Simulation summary

Task: estimate the LAK on r2SCAN geometries result for an O atom (bonded to 1 In and 2 Ga; 2.21 Å from the defect) (the higher in coupling of 2 such) at an O vacancy (charge +2; the missing O was bonded to 3 Ga; nearest metals Ga at 1.8 Å, Ga at 1.9 Å, Ga at 3.3 Å, Ga at 3.5 Å and Ga at 3.6 Å) in amorphous indium-gallium oxide (1:5 In:Ga) (remark: such values missed their lab check; a learned potential made the glass; includes a lasting rearrangement of the glass).
Answer: quadrupole coupling C_Q of ¹⁷O 5.42 MHz

Task: estimate the LAK on r2SCAN geometries result for an O atom (of a hydroxyl; neighbours Zn at 2.10 Å (which has 4 O), In at 2.24 Å (6 O), In at 2.30 Å (6 O); H at 0.984 Å; 0.98 Å from the defect) at interstitial H (charge +1; as a hydroxyl; nearest metals Zn at 2.4 Å, Zn at 2.4 Å, In at 2.5 Å, In at 2.6 Å and In at 2.7 Å) in amorphous InGaZnO_x (In/Ga/Zn molar ratio 2/1/3) (remark: such values missed their lab check; a learned potential made the glass).
Answer: quadrupole coupling C_Q of ¹⁷O -5.86 MHz and field-gradient asymmetry η 0.49

Q: What does HSE06 on r2SCAN geometries give for an O atom (bonded to 3 In; 3.97 Å from the defect) at an O vacancy holding one H (charge +1; as H on metal; the missing O was bonded to 3 In; nearest metals In at 1.7 Å, In at 2.0 Å, In at 3.3 Å, Zn at 3.5 Å and In at 3.6 Å) in amorphous In-Zn oxide (In:Zn = 2:1) (remark: such values missed their lab check; a learned potential made the glass; includes a lasting rearrangement of the glass)?
A: The quadrupole coupling C_Q of ¹⁷O is 5.38 MHz.

Task: estimate the LAK on r2SCAN geometries result for an O atom (bonded to 2 In and 1 Ga; to 3 In and 1 Ga without the defect; 2.49 Å from the defect) at an O vacancy with one H 2.8 Å away (charge -1; as H on metal; the missing O was bonded to 1 In, 1 Ga and 2 Zn; the metals nearest to the vacant site are Ga at 1.5 Å, In at 1.8 Å, Zn at 2.7 Å, Zn at 2.9 Å and Zn at 3.0 Å) in amorphous InGaZnO_x (In/Ga/Zn molar ratio 3/1/2) (remark: such values missed their lab check; a learned potential made the glass; it may ionize in a larger cell; metals trap two of the electrons, and in HSE06 such forms are almost never as stable as charge +1).
Answer: quadrupole coupling C_Q of ¹⁷O -3.18 MHz

Task: estimate the r2SCAN with semicore states result for an O atom (bonded to 3 In at 2.06 to 2.11 Å) in amorphous InGaZnO_x (In/Ga/Zn molar ratio 10/1/1) (defect-free, quenched sample 5) (remark: such values missed their lab check; a learned potential made the glass).
Answer: quadrupole coupling C_Q of ¹⁷O 4.00 MHz

Task: estimate the LAK on r2SCAN geometries result for an O atom (bonded to 2 In and 1 Ga; 3.47 Å from the defect) at an O vacancy (charge 0; the missing O was bonded to 2 In and 1 Ga; nearest metals Ga at 1.6 Å, In at 1.7 Å, In at 2.7 Å, In at 2.9 Å and Ga at 3.4 Å) in amorphous indium-gallium oxide (1:2 In:Ga) (remark: such values missed their lab check; a learned potential made the glass).
Answer: quadrupole coupling C_Q of ¹⁷O 5.77 MHz

Q: What does LAK on r2SCAN geometries give for an O atom (bonded to 1 In and 2 Ga; 3.46 Å from the defect) at an O vacancy with one H 3.2 Å away (charge -1; as H on metal; the missing O was bonded to 3 In and 1 Ga; the metals nearest to the vacant site are Ga at 1.7 Å, In at 1.8 Å, In at 2.5 Å, Ga at 3.6 Å and Ga at 3.7 Å) in amorphous indium-gallium oxide (1:1 In:Ga) (remark: such values missed their lab check; a learned potential made the glass; metals trap two of the electrons, and in HSE06 such forms are almost never as stable as charge +1)?
A: The quadrupole coupling C_Q of ¹⁷O is 4.45 MHz.

Task: estimate the r2SCAN with semicore states result for an O atom (bonded to 1 In and 2 Ga at 1.87 to 2.17 Å) in amorphous InGaZnO_x (In/Ga/Zn molar ratio 2/3/1) (defect-free, quenched sample 4) (remark: such values missed their lab check; a learned potential made the glass).
Answer: quadrupole coupling C_Q of ¹⁷O 4.55 MHz

Task: estimate the HSE06 on r2SCAN geometries result for an O atom (bonded to 1 In, 1 Ga and 1 Zn; 2.83 Å from the defect) at an O vacancy holding one H (charge -1; as H on metal; the missing O was bonded to 2 Ga and 1 Zn; nearest metals Ga at 1.5 Å, Ga at 1.5 Å, Zn at 2.0 Å, Zn at 3.8 Å and In at 3.8 Å) in glassy InGaZnO₄ (remark: such values missed their lab check; a learned potential made the glass; metals trap two of the electrons, and in HSE06 such forms are almost never as stable as charge +1).
Answer: quadrupole coupling C_Q of ¹⁷O 4.46 MHz

Task: estimate the r²SCAN result for an O atom (bonded to 1 In, 1 Ga and 3 Zn; 3.64 Å from the defect) at interstitial H (charge -1; as a hydroxyl; nearest metals Zn at 2.3 Å, Zn at 2.4 Å, Zn at 2.6 Å, Ga at 2.8 Å and Ga at 3.5 Å) in amorphous In-Ga-Zn oxide (In:Ga:Zn = 1:2:1) (remark: such values missed their lab check; a learned potential made the glass; metals trap two of the electrons, and in HSE06 such forms are almost never as stable as charge +1; includes a lasting rearrangement of the glass).
Answer: quadrupole coupling C_Q of ¹⁷O -1.38 MHz and field-gradient asymmetry η 0.28

Task: estimate the r²SCAN result for an O atom (bonded to 3 In and 1 Zn; 3.11 Å from the defect) at interstitial H (charge -1; as H on metal; nearest metals In at 1.9 Å, In at 2.0 Å, In at 2.6 Å, In at 3.2 Å and In at 3.5 Å) in amorphous indium-zinc oxide (1:1 In:Zn) (remark: such values missed their lab check; a learned potential made the glass; usually not the lowest form at this charge).
Answer: quadrupole coupling C_Q of ¹⁷O -2.88 MHz and field-gradient asymmetry η 0.55

Q: What does HSE06 on r2SCAN geometries give for an O atom (bonded to 1 In and 2 Ga; 2.95 Å from the defect) at an O vacancy holding one H (charge +1; as H on metal; the missing O was bonded to 2 Ga and 1 Zn; nearest metals Ga at 1.8 Å, Zn at 2.0 Å, Ga at 2.8 Å, Zn at 3.3 Å and Ga at 3.5 Å) in amorphous InGaZnO_x (In/Ga/Zn molar ratio 1/3/2) (remark: such values missed their lab check; a learned potential made the glass; includes a lasting rearrangement of the glass)?
A: The quadrupole coupling C_Q of ¹⁷O is 5.58 MHz.

Task: estimate the LAK on r2SCAN geometries result for an O atom (bonded to 1 In, 1 Ga and 2 Zn; 2.87 Å from the defect) at an O vacancy (charge 0; the missing O was bonded to 2 In and 2 Ga; nearest metals In at 1.9 Å, Ga at 2.1 Å, Ga at 2.2 Å, In at 2.4 Å and Zn at 2.9 Å) in amorphous InGaZnO_x (In/Ga/Zn molar ratio 2/1/2) (remark: such values missed their lab check; a learned potential made the glass; it may ionize in a larger cell; the sign means little, as η is near 1).
Answer: quadrupole coupling C_Q of ¹⁷O -3.40 MHz

Q: What does HSE06 on r2SCAN geometries give for an O atom (bonded to 2 Ga and 1 Zn; 2.32 Å from the defect) at an O vacancy with two H 2.7 and 4.2 Å away (charge +2; as one H on metal and a hydroxyl; the missing O was bonded to 3 Ga; the metals nearest to the vacant site are Ga at 2.0 Å, Ga at 2.1 Å, Ga at 2.4 Å, Ga at 2.8 Å and Ga at 3.4 Å) in amorphous gallium-zinc oxide (5:1 Ga:Zn) (remark: such values missed their lab check; a learned potential made the glass)?
A: The quadrupole coupling C_Q of ¹⁷O is 6.52 MHz.

Task: estimate the r²SCAN result for an O atom (neighbours In at 2.13 Å (which has 5 O), In at 2.17 Å (6 O), In at 2.33 Å (4 O), In at 2.33 Å (6 O); 2.11 Å from the defect) at an O vacancy holding one H (charge -1; as H on metal; the missing O was bonded to 3 In and 1 Ga; nearest metals In at 1.9 Å, In at 2.0 Å, Ga at 2.1 Å, In at 2.7 Å and Ga at 3.7 Å) in amorphous In-Ga oxide (In:Ga = 3:1) (remark: such values missed their lab check; a learned potential made the glass; it may ionize in a larger cell; metals trap two of the electrons, and in HSE06 such forms are almost never as stable as charge +1; the sign means little, as η is near 1).
Answer: quadrupole coupling C_Q of ¹⁷O -1.63 MHz and field-gradient asymmetry η 0.99

Q: What does r2SCAN with semicore states give for an O atom (bonded to 1 Ga and 2 Zn at 1.83 to 1.99 Å) in amorphous InGaZnO_x (In/Ga/Zn molar ratio 1/3/6) (defect-free, quenched sample 8) (remark: such values missed their lab check; a learned potential made the glass)?
A: The quadrupole coupling C_Q of ¹⁷O is 4.07 MHz.

Task: estimate the r²SCAN result for an O atom (bonded to 2 Ga and 1 Zn; 3.69 Å from the defect) at an O vacancy holding one H (charge -1; as H on metal; the missing O was bonded to 4 Zn; nearest metals Zn at 1.8 Å, Zn at 1.8 Å, Zn at 2.0 Å, Zn at 2.2 Å and Ga at 3.1 Å) in amorphous gallium-zinc oxide (1:2 Ga:Zn) (remark: such values missed their lab check; a learned potential made the glass; it may ionize in a larger cell; metals trap two of the electrons, and in HSE06 such forms are almost never as stable as charge +1).
Answer: quadrupole coupling C_Q of ¹⁷O 5.11 MHz and field-gradient asymmetry η 0.34

Q: What does HSE06 on r2SCAN geometries give for an O atom (bonded to 3 In and 1 Ga; 3.51 Å from the defect) at interstitial H (charge +1; as a hydroxyl; nearest metals In at 2.5 Å, In at 2.5 Å, In at 2.6 Å, In at 2.9 Å and Ga at 3.0 Å) in amorphous indium-gallium oxide (2:1 In:Ga) (remark: such values missed their lab check; a learned potential made the glass)?
A: The quadrupole coupling C_Q of ¹⁷O is 3.65 MHz.

Q: What does LAK on r2SCAN geometries give for an O atom (bonded to 2 Ga and 1 Zn at 1.83 to 1.94 Å) (the higher in coupling of 2 such) in amorphous Ga-Zn oxide (Ga:Zn = 2:1) (defect-free, quenched sample 3) (remark: such values missed their lab check; a learned potential made the glass)?
A: The quadrupole coupling C_Q of ¹⁷O is 5.68 MHz.

Q: What does r²SCAN give for an O atom (bonded to 2 In and 2 Zn; 3.35 Å from the defect) at interstitial H (charge +1; as a hydroxyl; nearest metals Zn at 2.4 Å, Zn at 2.6 Å, Ga at 2.6 Å, In at 2.8 Å and Ga at 2.8 Å) in amorphous InGaZnO_x (In/Ga/Zn molar ratio 1/1/2) (remark: such values missed their lab check; a learned potential made the glass)?
A: The quadrupole coupling C_Q of ¹⁷O is 2.06 MHz and the field-gradient asymmetry η is 0.85.

Q: What does HSE06 on r2SCAN geometries give for an O atom (neighbours Zn at 1.95 Å (which has 5 O), Zn at 2.00 Å (4 O), In at 2.11 Å (5 O), In at 2.28 Å (5 O); 3.44 Å from the defect) at an O vacancy holding one H (charge -1; as H on metal; the missing O was bonded to 1 In and 3 Zn; nearest metals Zn at 1.9 Å, Zn at 2.0 Å, Zn at 2.1 Å, In at 2.2 Å and Zn at 3.1 Å) in amorphous indium-zinc oxide (1:3 In:Zn) (remark: such values missed their lab check; a learned potential made the glass; it may ionize in a larger cell; metals trap two of the electrons, and in HSE06 such forms are almost never as stable as charge +1)?
A: The quadrupole coupling C_Q of ¹⁷O is 2.02 MHz and the field-gradient asymmetry η is 0.26.

Q: What does LAK on r2SCAN geometries give for an O atom (bonded to 4 Zn; 3.32 Å from the defect) at interstitial H (charge -1; as H on metal; nearest metals Zn at 1.7 Å, Zn at 1.7 Å, Zn at 1.9 Å, Zn at 3.1 Å and Zn at 3.2 Å) in amorphous In-Zn oxide (In:Zn = 1:5) (remark: such values missed their lab check; a learned potential made the glass; usually not the lowest form at this charge)?
A: The quadrupole coupling C_Q of ¹⁷O is 2.57 MHz.

Q: What does r²SCAN give for an O atom (bonded to 1 Ga and 2 Zn; 3.22 Å from the defect) at an O vacancy (charge +2; the missing O was bonded to 2 Ga and 1 Zn; nearest metals Ga at 1.8 Å, Zn at 2.5 Å, Ga at 2.6 Å, Ga at 2.7 Å and Ga at 3.4 Å) in amorphous Ga-Zn oxide (Ga:Zn = 1:1) (remark: such values missed their lab check; a learned potential made the glass; includes a lasting rearrangement of the glass)?
A: The quadrupole coupling C_Q of ¹⁷O is 5.23 MHz and the field-gradient asymmetry η is 0.75.

Q: What does LAK on r2SCAN geometries give for an O atom (bonded to 3 In at 2.06 to 2.14 Å) (the lower in coupling of 2 such) in amorphous In2O3 (defect-free, quenched sample 6) (remark: such values missed their lab check; a learned potential made the glass)?
A: The quadrupole coupling C_Q of ¹⁷O is 3.78 MHz.